DFT results

We ran DFT-PBEsol on random vacancies on the W sublattice of WSi2 (I4/mmm) (concentration 17% on the tungsten sublattice, 5.8 per 100 sites overall) and found that its typical distance from W to the nearest W is 3.15 Å, its typical distance from W to the nearest Si is 2.57 Å and its typical distance from Si to the nearest Si is 2.55 Å.
We ran DFT-PBEsol on W randomly substituted for Al in Al5W (P6_322) (concentration 8% on the aluminum sublattice, 6.2 per 100 sites overall) and found that its typical distance from W to the nearest W is 2.78 Å, its typical distance from W to the nearest Al is 2.70 Å and its typical distance from Al to the nearest Al is 2.72 Å.